Simulation summary

Q: What does dielectric-dependent r2SCAN hybrid on r2SCAN geometries give for positive (interstitial-type) Frank partial with an Ag interstitial in elemental silicon (space group Fd-3m) (Burgers vector 1/3⟨111⟩, line along ⟨110⟩, fault plane (111), core structure: 5/7 ring, with every atom fourfold, one defect per 15.4 Å of line) (remark: the same calculation in r2SCAN missed its lab check)?
A: The defect–dislocation interaction energy at defect charge q = +1, with attraction counted as positive is 1.01 eV.

Q: What does r2SCAN+rVV10 give for an O vacancy near the a-Al2O3/SnO(001) interface (2.8 Å inside the SnO layer from interface no. 2, 4-fold Sn coordination) (remark: one site in one model; one charge is only metastable; not converged with the cell's size; the same calculation in HSE06 missed its lab check)?
A: The thermodynamic charge-state transition energy (+2/+1) from the valence band top of SnO is -0.42 eV.

Task: estimate the DFT-r2SCAN result for diffusion of the Ni self-interstitial along the coincidence interface of Si-terminated NiSi2(111) with O-terminated α-quartz SiO2(0001) (7:4 lattice match, 19.1° rotation, strains of 2.4% and 2.4% in SiO2) (remark: this method missed its lab check; an idealized interface; a path might leave an antisite behind).
Answer: lowest-direction migration energy relative to bulk 0.14 eV and migration barrier in the easiest direction minus the bulk's, plus the segregation energy -1.52 eV

Q: What does harmonic transition-state theory on optB88-vdW//rev-vdW-DF2 give for the reaction SiH3SiH2* → SiH3* + SiH2* on Si-terminated IrSi(011) (axes b < a < c) precovered with 10.2 F per nm² (1.57 nm² cell) (remark: the same calculation in rev-vdW-DF2 missed its lab check on clean surfaces' barriers; the surface itself rearranges; the layer rearranges into a lower form than its reference; an adsorbed state may be short-lived; the layer has a lower arrangement that the search missed; counts from the reactant's rearranged layer; the top may be too high, as its layer is in a higher form than the reactant's; the search may have missed a lower arrangement of the layer; may include a further rebuilding of the surface; the barrier may be far too high, as the top wasn't joined to the reactant; no saddle, as the path falls straight to the products)?
A: The log10 k_fwd (s⁻¹) at 200 °C is -5.4, the log10 k_fwd (s⁻¹) at 300 °C is -2.4 and the log10 k_fwd (s⁻¹) at 400 °C is -0.4.

Q: What does LAK on r2SCAN geometries give for an O atom (neighbours Ga at 1.97 Å (which has 6 O), In at 2.10 Å (5 O), In at 2.11 Å (4 O); 3.18 Å from the defect) at an O vacancy with one H 3.1 Å away (charge 0; as H on metal; the missing O was bonded to 1 In, 1 Ga and 2 Zn; the metals nearest to the vacant site are Zn at 1.9 Å, In at 2.2 Å, In at 2.4 Å, Ga at 2.7 Å and Ga at 3.4 Å) in amorphous indium gallium zinc oxide with an atomic ratio of In:Ga:Zn = 4:2:3 (remark: a learned potential made the glass; it may ionize in a larger cell; this form is never the stable one in HSE06)?
A: The s contribution to the local spin moment in the PAW sphere is 0.008 electrons and the p-orbital spin population in the atom's PAW sphere is 0.055 electrons.

Q: What does PBEsol ΔSCF on r2SCAN+rVV10 geometries give for an O atom (bonded to C, and to 3 La of the surface) of intact adsorbed Mo(CO)6 on bare h-La2O3(0001) (surface concentration Γ = 0.83 nm⁻²) (remark: not checked against measurements; a bond of the surface opens; a little less sure, as it converged slowly)?
A: The core-level O 1s binding-energy shift relative to O bonded to C in gaseous hexacarbonylmolybdenum is -4.08 eV.

Task: estimate the DFT-PBEsol result for HfO2 (polar orthorhombic Pca2₁) doped with Ca on 6.25% of the cation sublattice and charge-balanced by vacancies on 3.12% of O sites ((111)-oriented film at -2% epitaxial strain, biaxial, one Hf30Ca2O62 special quasirandom structure, uniform switching through the Pbcm phase, oxygen ions passing through the cation planes) (remark: the same calculation in r2SCAN+rVV10 missed its lab check; real films switch at far lower fields).
Answer: intrinsic coercive field from the maximum slope of the switching path, forward 17.4 MV/cm and intrinsic coercive field for backward switching, from the steepest slope of the energy path 19.6 MV/cm

Task: estimate the r2SCAN+rVV10 result for rock-salt MgO with 8 Cd for Mg in 16 formula units (one quasi-random cell, stress-free, space group P1, pseudocubic axes a ≤ b ≤ c) (remark: not checked against measurements).
Answer: a 4.476 Å, lattice parameter b 4.476 Å, c-axis length 4.479 Å, unit-cell volume per formula unit (V/Z) 22.43 Å^3 and largest departure of a unit-cell angle from 90° 0.4 deg

Q: What does HSE06 ΔSCF on r2SCAN geometries give for an As-site vacancy paired with a N dopant on an As site in zinc blende gallium(III) arsenide (space group F-43m) (charge +3, atom: N with 4 Ga at 1.97 to 2.12 Å, part of the defect) (remark: such values missed their lab check; one k-point can split like atoms by about 0.3 eV)?
A: The N 1s binding energy minus that of nitrogen substituting for arsenic in charge state 0 is 0.76 eV.

Q: What does optB88-vdW on rev-vdW-DF2 geometries give for an ordered monolayer of the amine C6H7N (R-NH2 → RNH2*, R = phenyl) on adsorbate-free Cu(100) surface (areal density 5.26 nm⁻², 2-molecule supercell) (remark: not checked against measurements; noisy by about 0.05 eV)?
A: The work function of the bare surface is 4.83 eV.

Task: estimate the binary-encounter-Bethe (BEB) theory on G0W0 levels//ωB97X-D3(BJ) result for gaseous Ta(O)Me3 (name: trimethyloxotantalum) (remark: not checked against measurements).
Answer: Maxwellian-averaged ionization rate coefficient at an electron temperature of 2 eV 3.4e-16 m³/s, Maxwellian-averaged ionization rate coefficient at an electron temperature of 3 eV 3.1e-15 m³/s, Maxwellian-averaged ionization rate coefficient at an electron temperature of 5 eV 2.2e-14 m³/s and Maxwellian-averaged ionization rate coefficient at an electron temperature of 10 eV 1.1e-13 m³/s

Q: What does PBEsol ΔSCF on r2SCAN+rVV10 geometries give for a C atom (in a molecule with no bond to the surface; bonded to 3 H and C; one of 6 alike) of intact adsorbed Mo(NtBu)2(NMe2)2 on hydroxylated α-Al2O3 (0001) facet with bridge-bonded OH at a surface concentration of 15.3/nm² (surface concentration Γ = 0.73 nm⁻²) (remark: its lab check passed, but had no case like this)?
A: The binding energy Eb of the carbon 1s level with respect to the vacuum level of the surface without adsorbates (calibrated to one measured line) is 289.13 eV.

Task: estimate the HSE06 ΔSCF on r2SCAN geometries result for an O interstitial paired with a Zr dopant on an Y site in cubic yttrium(III) oxide (space group Ia-3) (charge +1, on the Y site with 6 O at 2.25 to 2.33 Å, atom: Y with 7 O at 2.24 to 2.50 Å, 2.4 Å from the defect) (remark: such values missed their lab check, which had only other elements).
Answer: Y 3d binding energy shift with respect to the corresponding site in the pristine bulk 0.62 eV and Y 3d XPS chemical shift vs. the mean of all yttrium sites in the defect-free crystal 0.59 eV

Q: What does ωB97M-V//r2SCAN+rVV10 give for the ligand transfer F* + SiCl3(CH3) → Cl* + SiFCl2(CH3), which hands Cl to a top Al atom (originally bonded to 4 F and 2 O) on amorphous AlOF (surface area of 1.39 nm² per cell) (remark: not checked against measurements; one site of one small amorphous model; the starting site has a lower form)?
A: The adsorption energy E_ads prior to reaction, with negative values for exothermic adsorption is -0.68 eV, the ΔE_rxn (separated reactants → separated products) is -0.22 eV, the ΔE from separated reactants to adsorbed products, prior to desorption is -1.06 eV and the energy of the desorbed gaseous product relative to its adsorbed state is 0.84 eV.

Q: What does ωB97M-V/C-PCM//B3LYP-D4 give for the aqueous oxidation of the Si-Si bond of SiH2(NH2)-SiH3 (a cluster model of silicon-rich nitride) by HO2⁻ (reactants plus 3 explicit H2O, etchant conc. 1 M, multistep oxidative route) (remark: this method missed its lab check; the change with temperature is unreliable; probably overstates the barrier, as another protonated group would leave first)?
A: The common logarithm of the transition-state theory (TST) rate per bond per second in 1 molar etchant at 80 °C is 5.9.

Q: What does BEEF-vdW on rescaled rev-vdW-DF2 geometries give for In_Mo in Mo(111) (site depth 5.2 Å) (remark: the same calculation in rev-vdW-DF2 missed its lab check on pure metals)?
A: The substitutional impurity formation energy (μ_In set by gaseous InH3 minus 3/2 H2, μ_Mo by bulk solid Mo) is -0.49 eV.